Q: What does r2SCAN give for MgCo6As2P2 (space group Amm2)?
A: The mean Bader charge (Mg) is 1.67 e, the mean Bader charge (Co) is 0.13 e, the mean Bader charge (As) is -0.60 e and the mean Bader charge (P) is -0.62 e.

Task: estimate the r2SCAN+rVV10 result for BaPbIn2I6 (barium lead indium iodide) (space group R3).
Answer: formation energy -0.97 eV per atom